When chlorine in fcc copper at the (111)/(-1-15)[1-10] asymmetric tilt boundary (Σ = 9) (one impurity atom per 1.00 nm²) is calculated with DFT-PBEsol (remark: only its sign in r2SCAN was checked against measurements), the Rice-Wang change in work of separation per solute atom, solute at its most stable site on either fracture surface (negative if embrittling) is -3.24 eV. When Cl at the Σ13 (431)[-111] symmetric tilt grain boundary in bcc Mo (one solute atom per 1.01 nm²) is calculated with DFT (r2SCAN) (remark: only its sign was checked against measurements), the Rice-Wang change in work of separation per solute atom, solute at its most stable site on either fracture surface (negative if embrittling) is -4.94 eV and the solute-induced change in work of separation, with the solute at its most stable site on either fracture surface is -0.78 J m⁻².